{"compound": "alpha-gallium oxide", "system": "zinc replacing gallium, net charge: +1, number of unpaired electrons: 2", "method": "PBEsol", "remark": "sensitive to a small gap between the defect's levels", "stretching force constant between Zn and O (the 3 nearest O) [eV/Å²]": 5.0, "stretching force constant between Zn and O (the 4th to 6th nearest O) [eV/Å²]": 1.6}